First-principles data

compound  symmetry  system  functional  remark  result
AgZn3InS5  P1  interstitial Na  r²SCAN, against HSE06's band edges  -  acceptor level above the VBM 2.40 eV
β-CdP2  P43212  Cu on Cd's site  r²SCAN, against HSE06's band edges  -  acceptor level above the VBM 0.15 eV; depth of the defect's deepest level from the nearer band edge 0.15 eV; defect luminescence band maximum 1.93 eV; defect capture barrier Eb (classical) 15.29 eV
MgZnSi2As4  I-4  Li on Zn's site  a hydrogen-like model (on r²SCAN's band mass)  a hydrogen-like estimate  acceptor level above the VBM 0.03 eV; depth of the defect's deepest level from the nearer band edge 0.03 eV
Ag2SiSe3  Cmc21  Ni on Si's site  r²SCAN+rVV10, against HSE06's band edges  -  acceptor level above the VBM 0.48 eV; depth of the defect's deepest level from the nearer band edge 0.48 eV
CdSnSb2  I-42d  interstitial P  a hydrogen-like model (on r²SCAN+rVV10's band mass)  a hydrogen-like estimate  acceptor level above the VBM 0.06 eV; depth of the defect's deepest level from the nearer band edge 0.06 eV
Ag2Zn(CO3)2  R-3  Ga on C's site  r²SCAN, against HSE06's band edges  -  acceptor level above the VBM 1.51 eV; depth of the defect's deepest level from the nearer band edge 1.51 eV
Al4Sb3As  P-43m  substitutional Zn impurity at the Al site  r²SCAN+rVV10, against HSE06's band edges  -  acceptor level above the VBM 0.13 eV; depth of the defect's deepest level from the nearer band edge 0.13 eV
MgCd3Te4  Amm2  substitutional P impurity at the Te site  a hydrogen-like model (on r²SCAN+rVV10's band mass)  a hydrogen-like estimate  acceptor level above the VBM 0.07 eV; depth of the defect's deepest level from the nearer band edge 0.07 eV
Zn3BeSe4  P-43m  substitutional Ag impurity at the Zn site  r²SCAN, against HSE06's band edges  -  acceptor level above the VBM 0.88 eV; depth of the defect's deepest level from the nearer band edge 0.88 eV
Bi24V2O41  P222  Cu on Bi's site  r²SCAN, against HSE06's band edges  -  acceptor level above the VBM 0.67 eV; depth of the defect's deepest level from the nearer band edge 1.23 eV
SnGe3O8  Immm  substitutional Ga impurity at the Ge site  r²SCAN, against HSE06's band edges  -  acceptor level above the VBM 0.84 eV; depth of the defect's deepest level from the nearer band edge 0.84 eV
Ga7Te10  R32  substitutional Li impurity at the Ga site  r²SCAN+rVV10, against HSE06's band edges  -  acceptor level above the VBM 0.80 eV; depth of the defect's deepest level from the nearer band edge 0.78 eV
Zn2SnSiN4  Pmn21  In on Si's site  r²SCAN, against HSE06's band edges  -  acceptor level above the VBM 0.55 eV; depth of the defect's deepest level from the nearer band edge 0.55 eV
LaYO2(O2)  Cm  Mg on Y's site  r²SCAN, against HSE06's band edges  -  acceptor level above the VBM 1.69 eV; depth of the defect's deepest level from the nearer band edge 1.69 eV
CuZn2AlTe4  I-42m  substitutional vanadium impurity at the Al site  r²SCAN, against HSE06's band edges  -  acceptor level above the VBM 1.38 eV; depth of the defect's deepest level from the nearer band edge 0.81 eV
CdZnTe2  I-42d  substitutional Cu impurity at the Zn site  r²SCAN+rVV10, against HSE06's band edges  -  acceptor level above the VBM 0.17 eV; depth of the defect's deepest level from the nearer band edge 0.17 eV
ZnBeS2  R3m  substitutional As impurity at the S site  r²SCAN, against HSE06's band edges  -  acceptor level above the VBM 1.16 eV; depth of the defect's deepest level from the nearer band edge 1.16 eV
In3GaP4  P-43m  Mg on In's site  a hydrogen-like model (on r²SCAN's band mass)  a hydrogen-like estimate  acceptor level above the VBM 0.05 eV; depth of the defect's deepest level from the nearer band edge 0.05 eV
CuCdGaS3  Cm  Mg on Ga's site  r²SCAN, against HSE06's band edges  -  acceptor level above the VBM 0.53 eV; depth of the defect's deepest level from the nearer band edge 0.53 eV; defect luminescence band maximum 0.82 eV; defect capture barrier Eb (classical) 2.48 eV
PdGe64  R-3m  interstitial F  a hydrogen-like model (on r²SCAN's band mass)  a hydrogen-like estimate  acceptor level above the VBM 0.02 eV; depth of the defect's deepest level from the nearer band edge 0.02 eV
MgBeSn2As4  I-4  substitutional Ti impurity at the Sn site  r²SCAN+rVV10, against HSE06's band edges  -  acceptor level above the VBM 1.06 eV; depth of the defect's deepest level from the nearer band edge 0.20 eV
Ba7SrTi8O24  I4mm  substitutional In impurity at the Ti site  r²SCAN, against HSE06's band edges  -  acceptor level above the VBM 0.27 eV; depth of the defect's deepest level from the nearer band edge 0.27 eV
Sr5Sb2O2  Ima2  substitutional As impurity at the O site  r²SCAN+rVV10, against HSE06's band edges  -  acceptor level above the VBM 0.57 eV; depth of the defect's deepest level from the nearer band edge 0.57 eV
Sr4Bi2O  I4mm  substitutional N impurity at the O site  a hydrogen-like model (on r²SCAN+rVV10's band mass)  a hydrogen-like estimate  acceptor level above the VBM 0.01 eV; depth of the defect's deepest level from the nearer band edge 0.01 eV